Computed values

crystal & case & method & remark & result \\
\hline
t-phase HfO2 (P42/nmc) with 12.5% Lu (cation-site basis) and 3.12% compensating O vacancies (O-site basis) & zero pressure, one Hf28Lu4O62 SQS & r²SCAN+rVV10 & the tetragonal cell is distorted, and is tetragonal only on average & effective coordination number of Lu 7.4; average first-shell bond length of Lu 2.278 Å; effective coordination number of Hf 6.8; average first-shell bond length of Hf 2.141 Å; effective coordination number of O 3.5; average first-shell bond length of O 2.156 Å \\
rutile-phase TiO2 doped substitutionally with 1 Lu in place of Ti and interstitially with 1 H per 8 formula units & stress-free P1 structure, lowest-energy arrangement identified & r²SCAN+rVV10 & not checked against measurements & effective coordination number of Lu 6; largest deviation of Lu from its ideal lattice site 0.04 Å; largest deviation of O from its ideal lattice site 0.25 Å; average bond length dav of H 0.979 Å; minimum H bond distance d_min 0.979 Å; effective coordination number of H 1 \\
antipolar o-ZrO2 (Pbca) with 3.12% of cation sites occupied by Lu and 3.12% by Nb & zero pressure, one Zr30LuNbO64 SQS & r²SCAN+rVV10 & - & effective coordination number of Lu 6.9; average first-shell bond length of Lu 2.234 Å; effective coordination number of Zr 6.8; average first-shell bond length of Zr 2.149 Å; effective coordination number of Nb 6.6; average first-shell bond length of Nb 2.051 Å \\
polar orthorhombic (Pca21) Hf0.5Zr0.5O2 with Lu on 6.25% of the cation sites and compensating vacancies on 1.56% of the O sites & (111) film at +2% biaxial strain, one quasi-random Hf15Zr15Lu2O63 cell & r²SCAN+rVV10 & - & effective coordination number of Lu 6.3; average first-shell bond length of Lu 2.230 Å; effective coordination number of Hf 6.6; average first-shell bond length of Hf 2.141 Å; effective coordination number of Zr 6.5; average first-shell bond length of Zr 2.149 Å \\